At the DFT (PBEsol) level, an iridium dopant on a silicon site (IrSi) in 4H-SiC (space group P6_3mc) (4H host, defect with net charge +1 on the hexagonal silicon lattice site) (remark: from a small supercell, whose images affect the defect strongly) shows a distance from Ir to C (the 3 nearest C) of 1.97 Å and a distance from Ir to C (the 4th nearest C) of 2.00 Å.
According to r2SCAN meta-GGA, a substitutional iridium atom (IrC) in cubic diamond (C) (charge state +1) has a distance from Ir to C (the 4 nearest C) of 1.83 Å and a stretching force constant between Ir and C (the 4 nearest C) of 33.7 eV/Å².